When La on Hf's site next to interstitial H in monoclinic HfO2 (space group P21/c) (net spin 2 μB at charge +2 and 1 μB at charge +1) is calculated with HISS (remark: the same atoms are lower as another defect; such values missed their lab check), the vertical emission energy if radiative (electron capture at charge +2) is 4.31 eV.
We ran DD-r2SCAN on Sc on Ga's site next to a vacancy of N in wurtzite GaN (space group P63mc) (net spin 0 μB at charge +1 and 1 μB at charge 0) (remark: such values missed their lab check) and found that its vertical emission energy if radiative (electron capture at charge +1) is 0.18 eV, its vertical photoionization energy (electron release from charge 0) is 1.51 eV, its vertical emission energy if radiative (hole capture at charge 0) is 2.18 eV and its vertical photoionization energy (hole release from charge +1) is 3.51 eV.
We ran DD-r2SCAN on a vacancy–Li defect pair ($\mathrm{V_{Si}}$–$\mathrm{Li_{i}}$) in diamond cubic silicon (spin state with total moment 2 μB for defect charge +1 and 3 μB for defect charge 0) (remark: the spin is unsure; such values missed their lab check) and found that its vertical emission energy if radiative (electron capture at charge +1) is 0.83 eV, its vertical photoionization energy (electron release from charge 0) is 1.11 eV and its vertical photoionization energy (hole release from charge +1) is 0.32 eV.
We ran DD-r2SCAN on a Si vacancy ($\mathrm{V_{Si}}$) in beta-silicon nitride (spin state with total moment 1 μB for defect charge -1 and 0 μB for defect charge -2) (remark: such values missed their lab check) and found that its vertical emission energy if radiative (electron capture at charge -1) is 3.57 eV, its vertical photoionization energy (electron release from charge -2) is 5.59 eV, its vertical emission energy if radiative (hole capture at charge -2) is 1.36 eV and its vertical photoionization energy (hole release from charge -1) is 3.38 eV.